Computed values

With HSE06@PBE, we obtain for a nanosheet of rhombohedral AsGaP₂Se₆ (R3, no. 146) (2-layer) a calculated band gap of 1.32 eV.
With Stillinger-Weber (force field), we obtain for a (1 1 0)-oriented cubic mercury telluride surface (F4̄3m, no. 216) (11.5 Å thin film) a surface energy of 0.42 J/m².
Calculations on a (0 1 0)-oriented monoclinic Pb₄SSeTe₂ surface (C2/m, no. 12) (11.0 Å thin film) with PET-OMAD-S (machine-learned potential) yield a surface energy of 0.47 J/m².
Calculations on a sheet of BeCl2 (P-3m1) (1 layer) with PBE+D3(BJ) yield an ionization potential of 7.58 eV.
Calculations on a (112̄0)-oriented hexagonal CN₂NbW₂ surface (P6̄m2, no. 187) (8.7 Å thin film) with DFT-LDA yield a surface energy of 3.40 J/m².
Calculations on the (010) surface of MgZn3O4 (Cm) (8.1 Å film) with DFT-LDA (remark: doubtful: it includes the strain energy of another functional's geometry) yield a surface energy of 1.32 J/m².
Calculations on a neutral vacancy on the phosphorus sublattice in ZB indium phosphide (32-atom simulation cell) with PBE0 (remark: doubtful) yield a net spin moment of the cell of 0.500 μB and a largest spin moment on one atom of 0.038 μB.
Calculations on B2 AlRu (Pm3̄m, no. 221) with BLYP yield a density of states within about 0.2 eV of the Fermi level of 0.766 states/eV per atom and a mean Fermi velocity of 5.691 10⁵ m/s.
Calculations on trigonal CdHg₃Pb₂S₃Se₃ (P31m, no. 157) with PET-OMat-S (machine-learned potential) yield a volume of 31.8 Å³ per atom.
Calculations on orthorhombic B₄HfZr (Immm, no. 71) with revTPSS (remark: doubtful: it includes the strain energy of another functional's geometry) yield an energy of mixing from HfB2 and ZrB2 in the P6/mmm structure of 1.071 meV/atom.
Calculations on the (110) surface of B2 HfRu (Pm-3m) (6.9 Å film) with DFT (PBE) yield a mean distance to the nearest neighbour of 2.750 Å, a distance between the film's outermost nuclei of 4.562 Å and a shortest distance between two atoms of 2.703 Å.
With MACE-MPA-0 (machine-learned potential), we obtain for orthorhombic GeO₈Ti₃ (Imm2, no. 44) a volume of 12.0 Å³ per atom.
Calculations on Al4Co3Ru (Im-3m) with r2SCAN meta-GGA yield a bulk modulus of 204 GPa.
With DFT (PBEsol), we obtain for BaSrCd4P4 (C2/m) a mean electron effective mass of 0.09 electron masses.
With DFT (PBEsol), we obtain for lead incorporated on the sodium sublattice in rhombohedral NaO₂Sc (R3̄m, no. 166) (1-in-7 doping, with +4.5% equibiaxial strain parallel to (0001)) a net spin moment of the cell of 0.998 μB and a largest spin moment on one atom of 0.142 μB.
With revPBE, we obtain for a neutral vacancy on the lithium sublattice (4-fold site) in monoclinic H₂LiN (C2, no. 5) (32-atom supercell, elemental reference states) a formation energy of 3.41 eV.
Calculations on a (112̄0)-oriented hexagonal N₂WZr surface (P6̄m2, no. 187) (5.5 Å thin film) with DFT (PBE) yield a density of states within about 0.2 eV of the Fermi level of 0.211 states/eV per atom.
Calculations on ScAlIn2O6 (R3) with DFT (PBEsol) yield a hole mass (harmonic mean over directions) of 1.528 m_e, a shear modulus (Hill average) of 77.28 GPa, a Young's modulus (Hill average) of 203.4 GPa, a highest zone-centre vibration of the computed cell of 631.0 cm⁻¹, an energy of mixing from ScInO3 and AlInO3 in the R32 structure of -0.268 meV/atom and a Poisson's ratio (Hill average) of 0.316.
With DFT (PBEsol), we obtain for monoclinic HfS₄Sn (P2₁, no. 4) (remark: without LO-TO splitting) a highest zone-center phonon frequency of 379 cm⁻¹.
Calculations on carbon incorporated on the nitrogen sublattice (site 1 of 2) in beta-germanium nitride (sublattice concentration 1/16) with DFT (PBE) yield a substitution energy of 2.37 eV.
Calculations on Pb2Sn4S3Se3 (Pm) with DFT (PBE) yield a formation energy of -0.46 eV per atom.
Calculations on a sheet of InGaSeTe (R3m) (3 layers) with PET-OMat-S+D3(BJ) (machine-learned potential) yield a cleavage energy of 0.31 J/m².
With DFT (PBE), we obtain for a (0 1 0)-oriented monoclinic Cd₂Hg₃Se₂Te₃ surface (Cm, no. 8) (9.2 Å thin film) an electron affinity of 4.40 eV.
With SevenNet-0 (machine-learned potential), we obtain for orthorhombic GeO₄Si (Pmmm, no. 47) a formation energy of -2.10 eV per atom.